Simulation summary

Within r2SCAN+SOC, Na2ThP2 (P-3m1) (+4.5% strain applied along the [0001] axis) is found to have a volume of 25.3 Å^3/atom.